DFT results

We ran r²SCAN on r²SCAN+rVV10 geometries on an O atom (bonded to C, and to Ir of the surface) of intact adsorbed CoCp(CO)2 on pristine iridium (111) substrate (coverage 0.98 per nm²) (remark: partly dissociated, with a bond stretched by over 18%; at best metastable, as a reacted form is lower) and found that its initial-state Bader charge of O (no core hole) is -1.10 e, its Q<sub>Bader</sub> of O (final state, incl. core-hole charge) is -0.75 e and its Bader electron gain ΔN of the adsorbate in response to core ionization (overestimates the transferred charge) is 0.85. We ran r²SCAN+rVV10 on the reaction O-H* + ZrCl4 → O-ZrCl3* + HCl on a-SiO<sub>2</sub> (4.1 OH/nm²) (1.45 nm² cell) (remark: one patch of a glass that a learned potential made; the slab has a lower form) and found that its Bader net atomic charge of the reacting O at the saddle point is -1.49 e, its Bader net atomic charge of the reacting H at the saddle point is 0.47 e, its Bader net atomic charge of the reacting Zr at the saddle point is 2.50 e and its Bader net atomic charge of the reacting Cl at the saddle point is -0.52 e.